First-principles data

optB88-vdW gives hexagonal HfZr5N6 [No. 187] a density of states within about 0.4 eV of the Fermi energy of 0.283 states/eV per atom. HSEsol gives Al incorporated on the Sn sublattice (AlSn) in a sheet of ZnSnBr6 (on 1 of 4 sublattice sites) an IP of 8.0 eV. DFT (PBE) predicts that the (10-10) face of hexagonal Hf2S [No. 194] (film thickness 5.8 Å) has a density of states within about 0.2 eV of the Fermi energy of 1.179 states/eV per atom. PET-OMat-S (machine-learned potential) predicts that Sc substituting for Lu in LuTaO4 [P2/c] (1 in 4) has a ΔE_sub of 0.7 eV. DFT (r2SCAN) gives the (11-20) surface of Ga3Al2P5 [R3m] (7.7 Å film) a calculated bandgap of 1.5 eV. DFT (PBEsol) predicts that the (111) surface of L12 Ag3Au [Pm-3m] (7.0 Å film) has a surface formation energy of 1.0 J/m². DFT (PBEsol) gives the (001) face of B-Ta2O5 (film thickness 8.0 Å) an IP of 8.4 eV. rSCAN gives the neutral P vacancy (VP) (site 4 of 6) in trigonal Ga2AlP3 [No. 156] (36-atom supercell) (remark: doubtful) a net spin magnetization integrated over the cell of 0.490 μ_B and a highest spin magnetic moment among all atomic sites of 0.053 μ_B. DFT (PBEsol) gives Cd incorporated on the Ag sublattice (CdAg) in monoclinic AgAl3 [No. 12] (on 1 of 9 sublattice sites) a ΔE_sub of 0.4 eV. DFT (r2SCAN) predicts that the (100) face of D023 TiAl3 [No. 139] (film thickness 5.8 Å) has a vacuum work function of 4.5 eV. DFT (LDA) predicts that Ti substituting for Mn in V2Mn [P-3m1] (1 in 9) has a density of states within about 0.4 eV of the Fermi energy of 0.915 states/eV per atom. LDA (VWN) predicts that the (11-20) surface of ReRu [R-3m] (9.5 Å film) (remark: doubtful: it includes the strain energy of another functional's geometry) has a surface formation energy of 3.5 J/m². PBE+D3(BJ) gives a neutral F interstitial in NbMoS4 [Pmma] (24-atom cell) a density of states within about 0.4 eV of the Fermi energy of 0.528 states/eV per atom. GFN1-xTB (tight binding) gives trigonal CSi5 [No. 156] a volume per atom of 18 Å³/atom. DFT (PBE) predicts that a neutral W vacancy (3-fold site) in Ti3W3Al2C4 [P-3m1] (48-atom cell, from the pure elements) has a formation energy of 2.4 eV. PET-MAD-S 1.6+D3(BJ) (machine-learned potential) gives an atomically thin sheet of trigonal Ga2TeSe [No. 156] (2 monolayers) a cleavage energy of 0.3 J/m². hybrid DFT (HSE06) gives the (11-20) face of trigonal Sc2CS [No. 156] (film thickness 5.6 Å) a calculated E_g (direct) of 1.689 eV. DFT (LDA) predicts that cubic Mg4Se3S [No. 221] has a ΔE_mix vs. Fm-3m MgS and Fm-3m MgSe of 15.88 meV/atom. DFT (PBEsol) gives the (110) face of tetragonal Hf2TiC2O [No. 139] (film thickness 6.8 Å) a surface formation energy of 1.6 J/m². PBE+D3(BJ) gives monoclinic W2MoS6 [No. 8] a calculated E_g (direct) of 1.304 eV. DFT (PBE) gives the (100) face of α-CdSO4 (film thickness 13.1 Å) a calculated bandgap of 2.8 eV. HSE06@PBE predicts that the (11-20) surface of wurtzite CdSe [P63mc] (6.4 Å film) has a calculated bandgap of 2.6 eV. In the lab, bulk CdSe (P63mc) shows a band gap of 1.8 eV (0 K). DFT (PBEsol) gives Ge incorporated on the As sublattice (GeAs) in tetragonal Mg2AsH [No. 123] (on 1 of 8 sublattice sites) a lattice parameter along the a axis of 4.257 Å, a cell parameter along the c axis of 3.560 Å, an avg. dopant–NN distance (8 neighbors) of 2.756 Å and a change in cell volume per atom of 0.305 %. r²SCAN+D4 gives Ag substituting for Cd in CdZn3SO3 [Pm] (under +1.5% of biaxial strain in the (001) plane (on the ordered crystal's own axes), 1 in 4) a net spin magnetization integrated over the cell of 1 μ_B and a highest spin magnetic moment among all atomic sites of 0.298 μ_B. HSE06@PBE predicts that the (110) face of cubic KNaSe [No. 216] (film thickness 7.7 Å) has a calculated bandgap of 2.6 eV. DFT (PBEsol) predicts that the (11-20) face of rhombohedral ScInO3 [No. 161] (film thickness 5.4 Å) has an EA of 4.5 eV. DFT (PBE) gives tetragonal Co2HfSi2 [No. 139] a density of states within about 0.2 eV of the Fermi energy of 0.494 states/eV per atom. DFT (PBE) gives Ta substituting for Nb in WC-type NbN [P-6m2] (5.56% Ta) a lattice parameter along the a axis of 2.959 Å, a cell parameter along the c axis of 2.882 Å, an avg. dopant–NN distance (6 neighbors) of 2.225 Å and a change in cell volume per atom of 0.011 %. GFN1-xTB (tight binding) predicts that hexagonal SiSn [No. 187] has an ω_max(Γ) of the simulation cell of 476.5 cm^-1. PBE+D3(BJ) predicts that the neutral Al vacancy (VAl) (next to 1 Al and 3 Te) in rhombohedral Al2TeSe [No. 160] (52-atom supercell) has a calculated widest DOS gap near the Fermi level E_F of 1.201 eV and a calculated ε(lowest unoccupied) − ε(highest occupied) of 0.000 eV. DFT (PBEsol) gives the (100) face of orthorhombic In3P2As [No. 44] (film thickness 8.4 Å) an EA of 4.0 eV. MACE-MPA-0 (machine-learned potential) gives the (110) face of tetragonal Mg3Zn2O5 [No. 139] (film thickness 6.4 Å) a surface formation energy of 0.8 J/m².